First-principles data

Formula & Space group & System & Theory & Remark & Result \\
\hline
Fe4Co3Ni & Cmmm & -0.5% biaxial strain in the (001) plane & DFT (LDA) & - & density of electronic states g(E) within roughly 0.2 eV on either side of the Fermi level 0.937 states/eV per atom; spin polarisation near the Fermi level -59.63 %; maximum atom-resolved spin moment 2.618 μB; E_strain 0.742 meV/atom; mean in-plane stress σ∥ (positive = tensile) -2.061 GPa \\
ScTi3C4 & Cmmm, no. 65 & with the lattice vectors of ScTi3N4 & revPBE & - & density of electronic states g(E) within roughly 0.2 eV on either side of the Fermi level 0.248 states/eV per atom \\
AgHgIn6 & P-6m2 & -1% biaxial strain in the (0001) plane & DFT-PBEsol & - & density of electronic states g(E) within roughly 0.2 eV on either side of the Fermi level 0.407 states/eV per atom; E_strain 1.297 meV/atom; mean in-plane stress σ∥ (positive = tensile) -0.764 GPa \\
VTiSi2 & Cmmm, no. 65 & with the lattice vectors of HfTiSi2 & LDA (VWN) & - & density of electronic states g(E) within roughly 0.2 eV on either side of the Fermi level 0.898 states/eV per atom \\
PtIrSi & F-43m, no. 216 & with the lattice vectors of PtNiSi & DFT-PBE & - & density of electronic states g(E) within roughly 0.2 eV on either side of the Fermi level 0.277 states/eV per atom; Fermi-surface average of vF 10.86 10⁵ m/s \\
TiIrPb & P-62m, no. 189 & 2 GPa & PW91 & - & density of electronic states g(E) within roughly 0.2 eV on either side of the Fermi level 0.909 states/eV per atom \\
Ta3Al2C3Si2 & R3m, no. 160 & +0.75% (10-10) biaxial strain & DFT-PBEsol & - & density of electronic states g(E) within roughly 0.2 eV on either side of the Fermi level 0.234 states/eV per atom; E_strain 1.757 meV/atom; mean in-plane stress σ∥ (positive = tensile) 3.094 GPa \\
TiCoGe & P-62m & - & DFT (LDA) & - & density of electronic states g(E) within roughly 0.2 eV on either side of the Fermi level 0.850 states/eV per atom; maximum atom-resolved spin moment 0.000 μB \\
ScTaMo2 & P2/m, no. 10 & -1% (001) biaxial strain & DFT-PBE & - & density of electronic states g(E) within roughly 0.2 eV on either side of the Fermi level 0.930 states/eV per atom; Fermi-surface average of vF 4.237 10⁵ m/s; E_strain 3.012 meV/atom; mean in-plane stress σ∥ (positive = tensile) -2.720 GPa \\
YSbTe4 & P-6m2 & at 4.5 GPa & rev-vdW-DF2 & - & density of electronic states g(E) within roughly 0.2 eV on either side of the Fermi level 0.611 states/eV per atom \\
CuAgB2C2 & P-3m1, no. 164 & - & DFT (r2SCAN) & - & density of electronic states g(E) within roughly 0.2 eV on either side of the Fermi level 0.152 states/eV per atom \\
GaInAsSb & R3m, no. 160 & - & DFT-PBE & - & density of electronic states g(E) within roughly 0.2 eV on either side of the Fermi level 0.104 states/eV per atom \\
Ir4Cd & R-3m, no. 166 & -0.75% (0001) biaxial strain & DFT-PBEsol & - & density of electronic states g(E) within roughly 0.2 eV on either side of the Fermi level 0.894 states/eV per atom; E_strain 3.506 meV/atom; mean in-plane stress σ∥ (positive = tensile) -5.061 GPa \\
Ni2Pt3PdSi3 & Amm2, no. 38 & - & DFT-PBEsol & - & density of electronic states g(E) within roughly 0.2 eV on either side of the Fermi level 0.228 states/eV per atom \\
Pt3Ni2Ge2Si3 & Cmmm, no. 65 & 16 GPa & DFT (LDA) & - & density of electronic states g(E) within roughly 0.2 eV on either side of the Fermi level 0.426 states/eV per atom \\
rutile vanadium(IV) oxide & - & - & r²SCAN+rVV10 & - & density of electronic states g(E) within roughly 0.2 eV on either side of the Fermi level 0.439 states/eV per atom; spin polarisation near the Fermi level 100 %; maximum atom-resolved spin moment 1.114 μB \\
Ba2PbSnO6 & P4/mmm & +1% uniaxial strain along [110] & DFT-PBEsol & doubtful: the average over energy may be far from the value at the Fermi level itself, and can even change the other way & density of electronic states g(E) within roughly 0.2 eV on either side of the Fermi level 0.219 states/eV per atom \\
BaAg2O2 & P-3m1, no. 164 & - & DFT-PBE & doubtful & density of electronic states g(E) within roughly 0.2 eV on either side of the Fermi level 0.047 states/eV per atom \\
NiS (nickel monosulfide) & Fm-3m, no. 225 & - & DFT-PBE & - & density of electronic states g(E) within roughly 0.2 eV on either side of the Fermi level 0.716 states/eV per atom; Fermi-surface average of vF 6.591 10⁵ m/s; G_VRH 51.82 GPa; Young's modulus (Voigt–Reuss–Hill average) 137.5 GPa; C11 259.8 GPa; C12 69.03 GPa \\
CaHfCd6 & P4/mmm, no. 123 & - & DFT-PBEsol & - & density of electronic states g(E) within roughly 0.2 eV on either side of the Fermi level 0.588 states/eV per atom \\
Au & Im-3m & - & WC & - & density of electronic states g(E) within roughly 0.2 eV on either side of the Fermi level 0.286 states/eV per atom; Fermi-surface average of vF 13.95 10⁵ m/s \\
WNbS3Se & - & 2D slab, uniaxial strain of +1.5% in the sheet plane, transverse to the shortest primitive vector, no Poisson relaxation & DFT (LDA) & - & density of electronic states g(E) within roughly 0.2 eV on either side of the Fermi level 0.512 states/eV per atom \\
CuPt7 & Fm-3m, no. 225 & uniaxially strained by +1% along [110] & DFT-PBE & - & density of electronic states g(E) within roughly 0.2 eV on either side of the Fermi level 1.191 states/eV per atom \\
EuSiN2 & P3m1 & - & PBEsol+U & doubtful & density of electronic states g(E) within roughly 0.2 eV on either side of the Fermi level 0.063 states/eV per atom; spin polarisation near the Fermi level 76.72 % \\
PbGe & R-3m, no. 166 & - & DFT-PBE & - & density of electronic states g(E) within roughly 0.2 eV on either side of the Fermi level 0.569 states/eV per atom; Fermi-surface average of vF 7.321 10⁵ m/s \\
HfWN2 & P-6m2, no. 187 & uniaxially strained by -2.4% along [0001] & DFT-PBE & - & density of electronic states g(E) within roughly 0.2 eV on either side of the Fermi level 0.375 states/eV per atom; E_strain 6.742 meV/atom; σ (uniaxial, tension positive) -7.669 GPa \\
SrCaAl2O6 & P4/mmm, no. 123 & uniaxially strained by +0.75% along [001] & DFT (LDA) & - & density of electronic states g(E) within roughly 0.2 eV on either side of the Fermi level 0.641 states/eV per atom \\
VWO4 & Cmmm & at 5 GPa & optB86b-vdW+U & - & density of electronic states g(E) within roughly 0.2 eV on either side of the Fermi level 0.194 states/eV per atom; spin polarisation near the Fermi level 28.46 %; maximum atom-resolved spin moment 1.812 μB \\
Sr2TiRuO6 & P4/mmm, no. 123 & sheared by +1.5% between the [100] and [001] axes & DFT-PBE & - & density of electronic states g(E) within roughly 0.2 eV on either side of the Fermi level 0.351 states/eV per atom; spin polarisation near the Fermi level 21.79 %; maximum atom-resolved spin moment 0.483 μB; E_strain 0.727 meV/atom; shear stress 1.262 GPa \\
rock-salt indium(III) antimonide & - & - & WC & - & density of electronic states g(E) within roughly 0.2 eV on either side of the Fermi level 0.643 states/eV per atom; Fermi-surface average of vF 9.895 10⁵ m/s \\
GaAs (gallium(III) arsenide) & P63/mmc, no. 194 & - & PBEsol+SOC & - & density of electronic states g(E) within roughly 0.2 eV on either side of the Fermi level 0.449 states/eV per atom \\
YRu3Al2 & P6/mmm & - & DFT (r2SCAN) & - & density of electronic states g(E) within roughly 0.2 eV on either side of the Fermi level 1.082 states/eV per atom \\